Calculated properties

SnGeSi₂O₈ (space group P3), at 2 GPa
functional: r²SCAN+D3(BJ)
remark: doubtful
harmonic mean of the directional hole effective masses: 2.364 mₑ